* β-Ga2O3 (space group C2/m), Li on Ga's site next to S on O's site, charge -2, on the O site with 3 Ga at 1.84 to 1.94 Å and the Ga site with 4 O at 1.84 to 1.87 Å, atom: Li with 3 O at 1.82 to 1.87 Å and 1 S at 2.27 Å, part of the defect: PBEsol ΔSCF on r²SCAN geometries (remark: such values missed their lab check, which had only other elements) core-level Li 1s binding-energy shift (relative to Li on Ga's site at charge -2) -0.76 eV
* wurtzite zinc monoxide, Li(Zn)–Li(i) complex, charge 0, atom: Li with 4 O at 1.82 to 2.04 Å, 1 Li at 2.07 Å and 3 Zn at 2.45 to 2.54 Å, part of the defect: r²SCAN ΔSCF (remark: such values missed their lab check, which had only other elements) core-level Li 1s binding-energy shift (relative to Li on Zn's site at charge -1) 1.16 eV, initial-state part of the Li 1s shift (relative to Li on Zn's site at charge -1) 1.43 eV, final-state (screening) part of the Li 1s shift (relative to Li on Zn's site at charge -1) -0.27 eV